First-principles data

low-cristobalite SiO<sub>2</sub>(101) (single-silanol coverage: 4.9 nm⁻²), band of the bend of OH bonded to Si (the 2nd highest in wavenumber of 3 such; one mode per cell) at the reacting site before the step Mg-O-H* + HfCl4 → Mg-O-HfCl3* + HCl (earlier: MgCp2 binds at O-H and loses Cp as CpH, then H2O replaces the grafted group's Cp with OH, releasing CpH), 1.6 nm² cell by r²SCAN+rVV10 (remark: not checked against measurements; other bonds also changed, which the equation doesn't show) → surface-normal component of the infrared intensity per cell 8.0 km/mol